Computed values

Calculations on Sc6MoSb2 (space group P-62m) with r²SCAN yield a bulk modulus of 77 GPa.
Calculations on Ag6NiF8 (space group R-3) with r2SCAN+U yield a bulk modulus of 79 GPa.
Calculations on Ag2K2Te4Th (space group C2/m) with r2SCAN+rVV10 yield a bulk modulus of 29 GPa.
Calculations on C22H24CoN4O8 (space group P-1) with r2SCAN+rVV10 yield a bulk modulus of 21 GPa.
With r²SCAN, we obtain for CaLaCu3 (space group Cmcm) a bulk modulus of 52 GPa.
With r²SCAN, we obtain for Al3Ti4Zn (space group P4/mmm) a bulk modulus of 118 GPa.
With r2SCAN+rVV10, we obtain for BiCrSe2 (space group R-3m) a bulk modulus of 68 GPa.
With r²SCAN, we obtain for Nb5O17Sr5 (space group Pnnm) a bulk modulus of 118 GPa.
Calculations on ordered Cu3In0.5Ga0.5 (space group Pmm2) with r²SCAN yield a bulk modulus of 136 GPa.
Calculations on CuGe2As3 (space group Imm2) with r²SCAN yield a bulk modulus of 72 GPa.
Calculations on In3Mg5 (space group Fmmm) with r²SCAN yield a bulk modulus of 46 GPa.
With r2SCAN+U, we obtain for O5Ti3 (space group P1) a bulk modulus of 180 GPa.
With r²SCAN, we obtain for Hf6MnZn5 (space group Immm) a bulk modulus of 133 GPa.
With r2SCAN+U, we obtain for CrMn5O24P6 (space group P1) a bulk modulus of 135 GPa.
Calculations on HfMnO6Sn (space group P42nm) with r2SCAN+U yield a bulk modulus of 221 GPa.
With r²SCAN, we obtain for Pr3NiGa10 (space group Pmmm) a bulk modulus of 84 GPa.